Simulation summary

Formula, Symmetry, System, Theory, Remark, Result
SnBiSbTe4, -, sheet, optB88-vdW, -, E_vac − E_CBM 3.74 eV
ordered MoSe1.25S0.75, -, ultrathin sheet, HSEsol, -, computed band-gap energy 2.14 eV
Sb2Se2Te, "R-3m, no. 166", "As replacing Te (As_Te), 1 in every 7 substituted", revPBE+D3(BJ), doubtful: it includes the strain energy of another functional's geometry, substitution energy E_sub 0.72 eV
Ga2Al4PAs5, "Cm, no. 8", "neutral Al vacancy (V_Al) (site 4 of 4), 36-atom cell, chemical potentials of the pure elements", MACE-MPA-0+D3(BJ) (machine-learned potential), -, E_f 3.58 eV